First-principles data

| Compound | Space group | System | Method | Remark | Result |
|---|---|---|---|---|---|
| CdMnTe2 | R3m | - | PBEsol | not the ground state | magnetic moment per atom 1.25 Bohr magnetons per atom |
| Si3Sn2 | Cm | +1% biaxial strain in the (001) plane | PBEsol | - | frequency of the lowest Γ-point optical mode (negative values denote imaginary frequencies) 59.98 1/cm |